1. aqueous cleavage of the B-N bond of B(OH)2-NHBH2 (a cluster model of boron nitride) by H3PO4, 3 further explicit waters, etchant at 1 mol/L, associative path: ωB97M-V/SMD//B3LYP-D4 (remark: this method missed its lab check) G(reactant complex) − G(separated reactants) at 25 °C 24.1 kJ/mol, ΔG‡(TS1) vs. separated reactants (B–O formation, 25 °C) 55.3 kJ/mol, Gibbs free energy of the first intermediate (adduct) relative to the separated reactants at 25 °C 51.0 kJ/mol, Gibbs free energy of the second transition state (H transfer) relative to the separated reactants at 25 °C 52.4 kJ/mol, free energy of intermediate 2 (an adduct) with respect to the isolated reactants at 25 °C 48.0 kJ/mol, G_rel of the 3rd TS (4 H transfers, T = 25 °C, separated reactants as reference) 91.1 kJ/mol